Simulation summary

B3LYP-D4/C-PCM run on fourth transition state in the aqueous cleavage of the Si-N bond of Si(NH2)2(OH)-N(SiH3)2 (a cluster model of silicon nitride) by HF with HCl, 3 further explicit waters, etchant at 1 mol/L, its parts already together, associative path; at this point: H transfer finished: Si-N distance (bond to the leaving group) = 1.816 Å, magnitude of the imaginary frequency = 434 cm-1
r²SCAN+rVV10 on rev-vdW-DF2 geometries run on bare NiAl(110) surface, ordered monolayer of the phosphonic acid C11H25O4P (R-PO(OH)2 → RPO3H* + ½ H2, R = 11-hydroxyundecyl), 4.33 molecules per square nanometre, with 1 in the computational cell (remark: this kind of calculation missed its lab check; such changes were mostly too negative) finished: change in work function on coating = -1.94 eV
harmonic transition-state theory on RPBE//rev-vdW-DF2 run on SiH₃I(ads) → SiH₃(ads) + I(ads) on C54-TiSi₂(131) (Si/Ti termination, a < b < c) (remark: it probably has a faster way to split; no saddle, as the path falls straight to the products) finished: log10 of the forward rate constant in s⁻¹ (200 °C) = 12.1, log10 of the forward rate constant in s⁻¹ (300 °C) = 12.2, log10 of the forward rate constant in s⁻¹ (400 °C) = 12.3, log10 of the backward rate constant in s⁻¹ (300 °C, per site at unit coverages) = 2.2, log10 of the reaction probability per collision from the gas (300 °C) = 0.0
HSE06-D3(BJ)//r²SCAN+rVV10 with a ωB97M-V cluster correction run on α-cristobalite SiO2(101) with 4.9 OCH3 per nm², etch step (*O)3Si(OCH3) + HF(g) + HF(g) → (*O)3SiF + CH3OH(g) + HF(g) (HF replacing OCH3, with a second HF as the proton's relay), 1.63 nm² cell (remark: not checked against measurements) finished: co-adsorption energy of both molecules before reaction (negative if bound) = -0.89 eV, reaction energy (from the separated reactants to the separated products) = -0.25 eV, reaction energy (from the separated reactants to the adsorbed products, before desorption) = -1.29 eV, desorption energy of both gaseous products = 1.04 eV
binary-encounter-Bethe (BEB) theory on G0W0 levels//ωB97X-D3(BJ) run on gaseous Al(OEt)2, name: diethoxoaluminium (remark: not checked against measurements) finished: total electron-impact ionization cross section at 10 eV = 0.231 Å², total electron-impact ionization cross section at 12 eV = 0.874 Å², total electron-impact ionization cross section at 15 eV = 2.61 Å², total electron-impact ionization cross section at 20 eV = 6.58 Å², total electron-impact ionization cross section at 30 eV = 12.4 Å², total electron-impact ionization cross section at 50 eV = 17.2 Å²
r²SCAN+rVV10 run on polar orthorhombic (Pca21) HfO₂ with Ho on 12.5% of the cation sites and compensating vacancies on 3.12% of the O sites, σ = 0, Hf₂₈Ho₄O₆₂ SQS (one configuration), homogeneous P reversal through Pbcm, O anions traversing the metal planes finished: mean travel of the anions relative to the cations = 0.756 Å, effective charge of an anion over its travel = -2.02 e
binary-encounter-Bethe (BEB) theory on G0W0 levels//ωB97X-D3(BJ) run on gaseous TeO2Cl, name: chlorodioxotellurium (remark: this method missed its lab check) finished: peak total electron-impact ionization cross section = 10.5 Å²
HSE06 ΔSCF on r²SCAN+rVV10 geometries run on a-Si₃N₄ whose surface holds 4.3 F and 4.3 NH per nm², surface Si atom (bonded to 4 N, and to N of the adsorbate; 1.5 Å below the adsorbate-free surface's top heavy atom) beside intact adsorbed aniline, surface coverage 0.86 nm⁻² (remark: its lab check passed, but had no case like this; one small patch, and a learned potential made the glass; the surface is metastable, as it has a lower form) finished: core-level Si 2p3/2 binding energy (from the vacuum level of the adsorbate-free surface, calibrated to one measured line) = 107.10 eV, core-level Si 2p3/2 binding-energy shift (relative to the substrate's own line) = 0.01 eV